| Crystal | Symmetry | Case | Functional | Result |
|---|---|---|---|---|
| Bi2Ir2O7 | Fd-3m | +1.6% uniaxial strain along [111], other dimensions held | r²SCAN | electronic density of states near the Fermi level (within about 0.4 eV) 0.342 states/eV per atom; elastic strain energy 2.899 meV/atom; applied uniaxial stress (σ > 0 for tension) 5.014 GPa |
| CuAg2FrSe2 | C2/m | - | GAM | mean atomic volume 36.8 Å³/atom |
| V2Mn4GeSi | P4/mmm | - | BEEF-vdW | computed band gap 0.00 eV |
| Sc4Te3Se | Cmmm | - | LDA | electronic density of states near the Fermi level (within about 0.2 eV) 0.662 states/eV per atom |
| Al3GaInSb5 | R3m | under biaxial strain of -3% in the (0001) plane | HSE06 | computed band gap 1.05 eV |
| HgZn3Pt4Zr8 | Immm | - | MACE-MPA-0 (machine-learned potential) | mean atomic volume 19.1 Å³/atom |
| InPd3NiLa | R3m | - | PET-OMat-S (machine-learned potential) | lowest zone-center optical phonon frequency (negative if imaginary) 29.97 cm-1 |
| AlIn2SbAs2 | Imm2 | - | PBEsol | lowest zone-center optical phonon frequency (negative if imaginary) 43.47 cm-1 |
| PtRaCl6 | R-3m | - | MN12-SX | computed smallest valence-to-conduction band gap at the same k-point 3.300 eV; optical transition energy (median) 9.425 eV |
| Ba2SeH2 | I4/mmm | - | PBEsol | formation enthalpy -1.13 eV atom⁻¹ |
| BiInS2 | C2/m | under 1.5 GPa pressure | SevenNet-0 (machine-learned potential) | mean atomic volume 26.1 Å³/atom |
| RuO4 | C2/c | -3% biaxial strain in the (100) plane, other dimensions held | r²SCAN+D3(BJ) | elastic strain energy 5.080 meV/atom; mean in-plane stress σ∥ (positive = tensile) -1.553 GPa |